Within a mean-field microkinetic model on RPBE//rev-vdW-DF2 (worse than guessing on published processes), CoSi thermal ALD with alternating CoH(PF3)4 and Si3H8 pulses, CoH(PF3)4 first, on CoSi(100) with mixed Co–Si termination (doses: 10 Pa for 2 s then 100 Pa for 10 s, with 5 s purges) (remark: this model missed its lab check; growth from the precursor alone may be false; no growth of CoSi; that may be false, as this functional puts deposition too far uphill) is found to have a net growth per cycle (GPC) of Co at 400 °C of 0.00 atoms/nm² and a net growth per cycle (GPC) of Si at 400 °C of 0.00 atoms/nm².
thermal ALD of CoSi2 on Si-terminated CoSi2(111) from Co(CH2CHCH2)(CO)3, then SiH3Cl (doses: 10 Pa for 2 s then 100 Pa for 10 s, with 5 s purges) was studied in a mean-field microkinetic model on optB88-vdW//rev-vdW-DF2 (worse than guessing on published processes) (remark: this model missed its lab check; growth from the precursor alone may be false; the model has no sink for the precursor's carbon, so any that stays limits growth; some by-products' volatility is assumed; saturation is unsure, as dense layers rebuild the surface; no growth of CoSi2, with solid C favoured; that may be false, as this functional puts deposition too far uphill), where its net growth per cycle (GPC) of Co at 200 °C equals 0.11 atoms/nm² and its net growth per cycle (GPC) of Si at 200 °C equals 0.21 atoms/nm².